Simulation summary

Cu2CdGeTe2Se2 [C2], magnesium interstitial by r2SCAN+rVV10, against HSE06's band edges => position of the defect's donor level below E_CBM 0.16 eV, distance of the deepest charge transition level from the closer band edge 0.24 eV